According to r2SCAN+D3(BJ), orthorhombic ZrNiBi (space group Cmcm, no. 63) has an electronic density of states near the Fermi level (within about 0.2 eV) of 0.547 states/eV per atom.